{"formula": "tetragonal platinum(II) sulfide", "sg": "P42/m", "case": "copper-on-platinum substitution (site 2 of 3), 1 in every 16 substituted", "xc": "HSE06 hybrid DFT", "calculated widest gap near the Fermi level [eV]": 0.714, "calculated gap between filled and empty levels [eV]": 0.000, "experiment": "PtS (tetragonal, B17, P42/mmc): band gap = 0.64 eV (polycrystal, thermal gap, p-type)"}